DFT results

| formula | symmetry | system | functional | remark | result |
|---|---|---|---|---|---|
| titanium tantalum carbide TiTaC2 | P4/mmm | for T = 300 K | r2SCAN | - | median free path ℓ of the phonons that carry heat 120 nm; median group velocity of heat-carrying phonons 3.5 km s⁻¹; median lifetime of heat-carrying phonons 35 ps |
| Cd4SeS3 | R3m | - | r²SCAN+rVV10 and r²SCAN | - | peak center of the strongest Raman line 232 cm-1; area fraction of the most intense Raman line in per cent 36; scattering efficiency per unit path length and solid angle of the strongest Raman peak 98 ×10⁻⁹ per cm per sr; Raman efficiency (total) 270 ×10⁻⁹ per cm per sr; average electronic contribution to the dielectric constant 5.76 |
| lithium gold sulfide LiAuS | Fddd | - | r2SCAN | without LO-TO splitting | ω_max(Γ) 354 cm-1 |
| magnesium manganese gallium oxide MgMnGa2O6 | R3 | - | r²SCAN+U | - | average self-force constant of Mg 184 N/m; average self-force constant of Mn 485 N/m; average self-force constant of Ga 269 N/m; average self-force constant of O 242 N/m |
| Sc4GeTe4 | C2/m | - | r²SCAN with spin–orbit coupling | The undoped crystal's own electrons and holes change the coefficient by 10 μV/K or more up to 10²⁰ per cm³ at 300 K, up to 10²⁰ at 600 K and up to 10²⁰ at 900 K, and the second set's often at heavier doping and lower temperature too. Those values, of which some even have their sign reversed, hang on the overlap, and on giving electrons and holes the same relaxation time. r2SCAN can close a real gap. HSE06 gives these bands no gap | intrinsic Seebeck coefficient at 300 K with DOS scattering 5 μV/K; intrinsic Seebeck coefficient at 600 K with DOS scattering 15 μV/K; intrinsic Seebeck coefficient at 900 K with DOS scattering 18 μV/K |
| BaBiSe2F | P4/nmm | - | r²SCAN with spin–orbit coupling | The undoped crystal's own electrons and holes change the coefficient by 10 μV/K or more up to 10¹⁹ per cm³ at 600 K and up to 10²⁰ at 900 K, and the second set's often at heavier doping and lower temperature too. Those values, of which some even have their sign reversed, hang on the gap, and on giving electrons and holes the same relaxation time. r2SCAN usually makes a gap too narrow. HSE06 gives these bands a gap of 0.54 eV | intrinsic Seebeck coefficient at 300 K with DOS scattering -639 μV/K; intrinsic Seebeck coefficient at 600 K with DOS scattering -388 μV/K; intrinsic Seebeck coefficient at 900 K with DOS scattering -272 μV/K |
| lutetium calcium oxyborate | Cm | - | r2SCAN | signs depend on the cell's orientation | bare electronic contribution to r62 -0.75 pm/V; bare electronic contribution to r21 -0.75 pm/V; bare electronic contribution to r33 0.24 pm/V; bare electronic contribution to r11 0.32 pm/V; bare electronic contribution to r42 -0.46 pm/V; bare electronic contribution to r31 0.33 pm/V |
| Sc6TeO12 | R-3 | mobile electrons | HSE06 with spin–orbit coupling | - | maximum S²σ/τ at 300 K 5.7 ×10¹⁰ W/(m K² s); maximum S²σ/τ at 600 K 11 ×10¹⁰ W/(m K² s); maximum S²σ/τ at 900 K 12 ×10¹⁰ W/(m K² s) |
| FeGaTeO6 | P-31c | for T = 300 K | r²SCAN+U | - | third-order anharmonic force in classically sampled thermal configurations as a percent of the harmonic force 12; 100 × τ_4ph⁻¹/τ_total⁻¹ for heat-carrying modes 3; Wigner coherence term as a percentage of total κL 4 |
| alpha-Si3N4 | P31c | - | r2SCAN | signs depend on the cell's orientation | piezoelectric coefficient e11 0.06 C/m²; piezoelectric coefficient e15 -0.05 C/m²; piezoelectric coefficient e31 0.01 C/m²; piezoelectric coefficient e33 0.16 C/m² |
| cadmium zinc telluride CdZnTe2 | Cm | mobile holes (h⁺) | r²SCAN with spin–orbit coupling | - | S (900 K, doping 1e+18 cm⁻³) 616 μV/K; S (900 K, doping 1e+19 cm⁻³) 420 μV/K; S (900 K, doping 1e+20 cm⁻³) 231 μV/K; S (900 K, doping 1e+21 cm⁻³) 85 μV/K |
| LiGeBO4 | I-4 | - | r2SCAN | - | ν of the strongest IR band 924 cm-1; integrated IR intensity (strongest peak) 2251 km/mol; total integrated IR intensity 5222 km/mol; highest LO frequency of the IR-active modes 1095 cm-1 |
| Sr2GeS4 | P21/m | - | r²SCAN+rVV10 | has imaginary modes; without LO-TO splitting | ω_max(Γ) 419 cm-1 |
| yttrium magnesium germanide Y2MgGe2 | P4/mbm | - | r2SCAN | - | Eliashberg coupling constant λ 0.19; share of the total EPC constant due to the three lowest-frequency phonon branches 8 %; superconducting transition temperature 0.00 K; Tc (anisotropic) 0.00 K; Sommerfeld constant γ including the electron-phonon factor (1 + λ) 3.3 mJ/(K² mol of formula units); Fermi-level density of states g(EF) summed over spin 0.24 per eV per atom |
| WMoSeS3 | P3m1 | - | r²SCAN+rVV10 | - | average self-force constant of W 430 N/m; average self-force constant of Mo 399 N/m; average self-force constant of Se 204 N/m; average self-force constant of S 216 N/m |
| ZnGaAsS | R3m | mobile holes (h⁺) | HSE06 with spin–orbit coupling | - | maximum S²σ/τ at 300 K 5.5 ×10¹⁰ W/(m K² s); maximum S²σ/τ at 600 K 19 ×10¹⁰ W/(m K² s); maximum S²σ/τ at 900 K 35 ×10¹⁰ W/(m K² s) |